Calculated properties

Within HSE06, O substituting for N in Ca2IrInN (P4/mmm) (1 in 6) is found to have a DOS within ~0.4 eV of EF of 0.331 states/eV per atom.

A neutral phosphorus monovacancy (V_P) in rhombohedral GaBPAs (R3m, No. 160) (-1.2% biaxial epitaxial strain on (0001) (ordered-phase indexing), 28-atom simulation cell) was studied in PBEsol, where its largest host-atom relaxation distance equals 0.447 Å.

monoclinic La6As2S (C2/m, No. 12) was studied in r²SCAN+rVV10, where its volume equals 30.1 Å^3/atom.

Within r²SCAN+rVV10, a (10-11) slab of rhombohedral Ni2PtCo2 (R-3m, No. 166) (film thickness 4.4 Å) is found to have a DOS within ~0.2 eV of EF of 1.018 states/eV per atom, a near-EF spin polarization of -68.59 % and a largest single-site spin moment (m_max) of 2.138 μB.

Within AM05, a (10-10) slab of hexagonal In3CuPt2La3 (P-62m, No. 189) (film thickness 20.0 Å) is found to have a theoretical E_gap of 0.00 eV.

A (10-10) slab of hexagonal Zn6Au3Ca2 (P-62m, No. 189) (film thickness 19.8 Å) was studied in r²SCAN+SOC (remark: doubtful), where its DOS within ~0.2 eV of EF equals 0.386 states/eV per atom.

A (11-20) film of Mg2YAs2 (about 11 Å thick (on the ordered crystal's own axes)) was studied in LDA, where its DOS within ~0.2 eV of EF equals 0.437 states/eV per atom.

Within HISS, NaCdSbS3 (C2/c) is found to have a theoretical E_gap of 2.97 eV.

An iridium substitutional on tungsten (Ir_W) in tetragonal tungstic oxide (P-421m, No. 113) (1 in every 8 substituted) was studied in PBEsol (remark: doubtful: the moment doesn't fit the electron count, so bands are partly filled on this k-mesh), where its theoretical max. energy gap near EF equals 0.544 eV and its theoretical HOMO-LUMO energy gap ΔEHL equals 0.000 eV. Measurements on undoped WO3 (monoclinic, P21/c) find a band gap of 2.8 eV.

Within r²SCAN, a (1 0 0) slab of tetragonal GaCd2AgS4 (I-42m, No. 121) (film thickness 14.4 Å) is found to have a specific surface energy of 0.69 J m-2.

hexagonal Cu2Mg (P63/mmc, No. 194) was studied in HSE06 (remark: doubtful: it includes the strain energy of another functional's geometry), where its enthalpy of formation equals -0.12 eV/atom. In the lab, Cu2Mg (Cu2Mg type (C15), Fd-3m) shows a formation enthalpy of -33.9 kJ/mol, or -0.117 eV/atom (298 K).

A beryllium substitutional on aluminum (Be_Al) in AlTa2C MAX phase (Be doping level: 25%) was studied in WC, where its DOS within ~0.4 eV of EF equals 0.359 states/eV per atom.

A (001) film of Ni2PtF8 (about 8 Å thick (on the ordered crystal's own axes), with Cl for the outermost F) was studied in AM05, where its largest single-site spin moment (m_max) equals 1.670 μB.

The (110) surface of MnPd2In (Fm-3m) (8.9 Å film) was studied in SevenNet-0 (machine-learned potential), where its specific surface energy equals 0.92 J m-2.

Within r²SCAN+rVV10, a neutral nickel monovacancy (V_Ni) (4-fold site) in tetragonal Zn5Ni3La2 (P-4m2, No. 115) (supercell of 30 atoms) is found to have a DOS within ~0.4 eV of EF of 0.567 states/eV per atom.

Within rMS-RPBEl, Ag substituting for Mg in CaMg2Ir (Cmcm) (1 in 16) is found to have a DOS within ~0.4 eV of EF of 0.416 states/eV per atom.

A (0001) slab of rhombohedral Zr3NO (R-3, No. 148) (film thickness 15.6 Å) was studied in PBEsol, where its DOS within ~0.2 eV of EF equals 0.574 states/eV per atom.

Within LDA, a tin substitutional on gallium (Sn_Ga) in tetragonal Ga2ZrSc2 (P4/mbm, No. 127) (1 in every 12 substituted) (remark: doubtful: it includes the strain energy of another functional's geometry) is found to have an energy of substitution of -0.01 eV.

A zinc substitutional on selenium (Zn_Se) in beta-indium(II) selenide (1 in every 16 substituted) was studied in optB86b-vdW (remark: doubtful: it includes the strain energy of another functional's geometry), where its energy of substitution equals 2.57 eV.

The (010) surface of CoAsS (Pca21) (11.0 Å film) was studied in HSE06, where its ionization potential equals 5.52 eV.

A neutral molybdenum monovacancy (V_Mo) (site 1 of 2) in orthorhombic ReMo2NbS8 (Pmm2, No. 25) (supercell of 24 atoms) was studied in r²SCAN+D3(BJ), where its average outward movement of the atoms coordinating the defect site equals -0.012 Å and its largest host-atom relaxation distance equals 0.053 Å.

Within r²SCAN, a (0 1 0) slab of orthorhombic Cu5Ni (Amm2, No. 38) (film thickness 3.8 Å) is found to have a workfunction of 4.51 eV.

Within r²SCAN, orthorhombic NiPtFe4 (Pmmm, No. 47) (remark: doubtful: it relaxed to a cell whose proportions differ from the given one's by over 8%) is found to have a DOS within ~0.2 eV of EF of 0.592 states/eV per atom, a near-EF spin polarization of -57.09 %, a modulus of rigidity (Hill average) of 68.19 GPa, an E_VRH of 183.0 GPa, a largest single-site spin moment (m_max) of 3.091 μB and a Poisson's ratio (Hill) of 0.342.

A neutral oxygen monovacancy (V_O) (next to 1 Ti) in monoclinic barium titanium oxide (Pm, No. 6) (supercell of 30 atoms) was studied in PBEsol (remark: doubtful: the moment doesn't fit the electron count, so bands are partly filled on this k-mesh), where its theoretical max. energy gap near EF equals 1.980 eV and its theoretical HOMO-LUMO energy gap ΔEHL equals 0.000 eV. When undoped BaTiO3 (tetragonal, P4mm) is measured, the band gap is 3.3 eV.

tetragonal TiZrAs (I4/mmm, No. 139) was studied in PBEsol+DMFT, where its max. long-lived d moment (PM state) equals 0.217 μB, its largest instantaneous d-shell magnetic moment equals 1.644 μB and its quasiparticle mass enhancement equals 1.201.

Within LDA, NaIrS2 (P-3m1) is found to have a volume of 17.4 Å^3/atom.

rhombohedral RuCa4O6 (R-3c, No. 167) was studied in v2-sregTM (remark: doubtful), where its DOS within ~0.4 eV of EF equals 0.180 states/eV per atom.

A (0 0 1) slab of orthorhombic Tl4CsI5 (Immm, No. 71) (film thickness 12.5 Å) was studied in HSE06, where its theoretical direct band gap equals 3.359 eV.

An atomically thin sheet of TlRuOCl4 was studied in PBEsol, where its lattice parameter a equals 3.652 Å, its lattice constant b equals 7.044 Å and its thickness between the outermost atoms equals 3.223 Å.

Within WC, tetragonal Ga4V2Hf (I4/mmm, No. 139) is found to have a DOS within ~0.2 eV of EF of 0.373 states/eV per atom.

V2CrCo (P4/mmm) was studied in r²SCAN (remark: doubtful), where its incompressibility equals 179 GPa.

A neutral Ca vacancy in CaCuPtGe2 (I-4m2) (25-atom cell) was studied in r²SCAN, where its DOS within ~0.4 eV of EF equals 0.435 states/eV per atom.